Task: estimate the CHGNet 0.3.0+D3(BJ) (machine-learned potential) result for ordered GaP₀.₅Sb₀.₅ (space group P-4m2, No. 115) (-1.2% biaxial strain parallel to (001)) (remark: doubtful: it relaxed to a cell whose proportions differ from the given one's by over 8%).
Answer: energy relative to the unstrained cell 0.849 meV/atom and mean in-plane stress, positive in tension -0.555 GPa

Q: What does PET-OMat-S+D3(BJ) (machine-learned potential) give for zinc germanium nitride (space group P3m1, No. 156) (+2.25% (0001) biaxial strain, out-of-plane dimension fixed)?
A: The energy relative to the unstrained cell is 13.13 meV/atom and the mean in-plane stress, positive in tension is 7.582 GPa.

Task: estimate the PBEsol result for Na2MgSe2 (space group Ibam) (-2.4% uniaxial strain along [001]).
Answer: energy relative to the unstrained cell 1.789 meV/atom and uniaxial stress, positive in tension -0.808 GPa

Q: What does PET-OMat-S (machine-learned potential) give for Hf₂Zr₂N₃ (space group R3m, No. 160) (+0.8% biaxial strain parallel to (0001))?
A: The energy relative to the unstrained cell is 2.308 meV/atom and the mean in-plane stress, positive in tension is 3.308 GPa.